Calculated properties

Formula & Space group & Theory & Density of electronic states g(E) within roughly 0.4 eV on either side of the Fermi level [states/eV per atom] \\
\hline
trigonal Ba₃Ru₂BiO₉ & No. 164 & OFR2 & 0.583 \\